{"formula": "Ca₇ZnRu₂O₁₂", "sg": "R32, No. 155", "xc": "PBEsol+DMFT", "calculated band gap Eg [eV]": 0.43}
{"formula": "TaNi₇", "sg": "P6̄m2, No. 187", "case": "V_Ni⁰ (site 2 of 3), supercell of 24 atoms", "xc": "r²SCAN", "average outward movement of the atoms coordinating the defect site [angstrom]": -0.023, "largest displacement magnitude among host-lattice atoms [angstrom]": 0.104}
{"formula": "(100) HfVO₄ surface", "sg": "C2/m, No. 12", "case": "18.1 Å slab", "xc": "vdW-DF-cx", "valence band maximum below the vacuum level [eV]": 4.27}
{"formula": "Cs2IrOCl5", "sg": "Cmcm", "case": "(001) surface, 4.3 Å film", "xc": "PBEsol", "valence band maximum below the vacuum level [eV]": 6.07}
{"formula": "(112̄0) CaLaPt₄In₂ surface", "sg": "P6̄m2, No. 187", "case": "4.6 Å slab", "xc": "HISS", "remark": "doubtful: it includes the strain energy of another functional's geometry", "E_surf [J/m2]": 1.07}
{"formula": "Fe₃Ge", "sg": "Pm3̄m, No. 221", "case": "Cu_Ge, 1/8 substitution", "xc": "r²SCAN", "lattice parameter along the a axis [angstrom]": 3.647, "mean dopant–neighbour distance over the 12 closest atoms [angstrom]": 2.564, "relative variation of the volume per atom [%]": -1.527}
{"formula": "(112̄0) MgCd₃Se₃Te surface", "sg": "P3m1, No. 156", "case": "4.4 Å slab", "xc": "HSE06", "average distance from each atom to its closest neighbor [angstrom]": 2.581, "separation of the film's two opposite outermost atomic planes [angstrom]": 3.053, "min. internuclear distance [angstrom]": 2.501}
{"formula": "Ag5Al2", "sg": "I4/mmm", "case": "(110) surface, 4.3 Å film", "xc": "HSEsol", "remark": "doubtful", "density of states N(E) averaged over approximately EF ± 0.2 eV [states/eV per atom]": 0.408}